Calculated properties

CoMn2Ge in F-43m, under biaxial strain of -1% in the (001) plane; DFT-HSE06 (remark: doubtful: the run may have ended in a false, metastable or unconverged electronic or spin state); lowest zone-centre optic mode frequency (negative when imaginary): 148.8 cm⁻¹
gamma-FeSi2, under biaxial strain of +3.6% in the (001) plane; DFT-r2SCAN; lowest zone-centre optic mode frequency (negative when imaginary): 269.6 cm⁻¹
InHg2CuSe4 in I-42m; DFT-r2SCAN; lowest zone-centre optic mode frequency (negative when imaginary): 30.82 cm⁻¹
SnAu2SSe2 in Cmc2_1; PET-MAD-S 1.6 (machine-learned potential) (remark: doubtful: it relaxed to a cell whose proportions differ from the given one's by over 8%); lowest zone-centre optic mode frequency (negative when imaginary): 28.29 cm⁻¹
Ru2HfB2 in I4/mmm; DFT-PBEsol; lowest zone-centre optic mode frequency (negative when imaginary): 123.0 cm⁻¹
AgTlGeF6 in P312; SevenNet-0 (machine-learned potential); lowest zone-centre optic mode frequency (negative when imaginary): 17.12 cm⁻¹
PtIr5 in Cmmm; vdW-DF2; lowest zone-centre optic mode frequency (negative when imaginary): 88.58 cm⁻¹
InCo2Mn in Fm-3m; DFT-r2SCAN (remark: doubtful: the cells may be in different spin or electronic states, so their differences needn't come from the stated change); lowest zone-centre optic mode frequency (negative when imaginary): 174.6 cm⁻¹
PdTeO3 in P2_1/m; r2SCAN+rVV10; lowest zone-centre optic mode frequency (negative when imaginary): 87.93 cm⁻¹
TiCu in Pmma; DFT-PBEsol; lowest zone-centre optic mode frequency (negative when imaginary): 103.4 cm⁻¹
Ga5N3P2 in R3m; PET-MAD-S 1.6 (machine-learned potential); lowest zone-centre optic mode frequency (negative when imaginary): 64.97 cm⁻¹
ordered Sn0.5Ge0.5 in P-6m2; DFT-r2SCAN; lowest zone-centre optic mode frequency (negative when imaginary): 29.13 cm⁻¹
NiPdO2 in R-3m, under biaxial strain of -0.5% in the (0001) plane; DFT-HSE06; lowest zone-centre optic mode frequency (negative when imaginary): -238.7 cm⁻¹
PdPt6Mg in Fm-3m; DFT-PBEsol; lowest zone-centre optic mode frequency (negative when imaginary): 91.26 cm⁻¹; electron-phonon coupling strength λ: 0.357; 300 K electron mean free path: 8.202 nm
AuCuBr6 in R-3; DFT-PBEsol; lowest zone-centre optic mode frequency (negative when imaginary): 36.46 cm⁻¹
GeHfO4 in P2_1/c; DFT-PBEsol; lowest zone-centre optic mode frequency (negative when imaginary): 54.01 cm⁻¹; relative permittivity εr (electronic contribution, averaged over directions): 4.825; directionally averaged lattice thermal conductivity κL at 300 K: 6.034 W m⁻¹ K⁻¹; isotropic average of the lattice thermal conductivity tensor at 300 K in the absence of isotopic disorder: 6.074 W m⁻¹ K⁻¹; n_avg (long-wavelength limit, mean over directions): 2.197